DFT results

Task: estimate the DFT-PBE result for an In₃Sr(0001) slab [P6₃/mmc, hexagonal] (10.0 Å slab) (remark: doubtful: it includes the strain energy of another functional's geometry).
Answer: γ_surf 0.52 J/m2

Task: estimate the PET-OMAD-S (machine-learned potential) result for the (11-20) surface of ScTlSe2 [R-3m] (3.9 Å film).
Answer: γ_surf 0.38 J/m2

Q: What does DFT (LDA) give for a thin film exposing the (111) face of ThTl₃ (~11 Å thick, outermost Th replaced by Y) (remark: doubtful)?
A: The near-Fermi-level density of states (DOS, window half-width ≈ 0.2 eV) is 0.719 states/eV per atom.

Task: estimate the DFT (r2SCAN) result for a Cd₂Hg₃ZnTe₆(010) slab [Cm, monoclinic] (20.2 Å slab).
Answer: E_vac − E_CBM 4.11 eV